Q: What does rev-vdW-DF2 give for RuO2* → RuO* + O* on Ru(0001) (remark: this method puts whole depositions too far uphill)?
A: The reaction energy (each species adsorbed separately) is -0.41 eV.

Task: estimate the RPBE//rev-vdW-DF2 result for the reaction CH3* → CH2* + H* on Al/Ni-terminated NiAl(110) precovered with 8.5 CH3 per nm² (0.94 nm² cell) (remark: not checked against measurements; the layer rearranges into a higher form than its reference, and a lower one may exist).
Answer: reaction energy (each species adsorbed separately) 0.33 eV

Q: What does optB88-vdW//rev-vdW-DF2 give for the reaction MoCpN(CO)2* → MoCpN(CO)* + CO* on Mo(110) (remark: this method puts whole depositions too far uphill)?
A: The reaction energy (each species adsorbed separately) is 0.52 eV.

Q: What does ωB97M-V//r²SCAN+rVV10 give for the reaction O-H* + MoOCl4 → O-MoCl4(OH)* on amorphous SiO2 with 4.1 OH per nm² (1.45 nm² cell) (remark: not checked against measurements; one patch of a glass that a learned potential made; the product is barely a minimum; the slab has a lower form)?
A: The reaction energy (from the separated reactants to the adsorbed products) is 0.25 eV.